Calculated properties

formula & symmetry & functional & reflectivity (450 nm) [%] & reflectivity (550 nm) [%] & reflectivity (633 nm) [%] & reflectivity (650 nm) [%] \\
\hline
orthorhombic ordered Ba0.5Sr0.5Mg5 & Pmmm, No. 47 & r²SCAN & 73 & 75 & 76 & 76 \\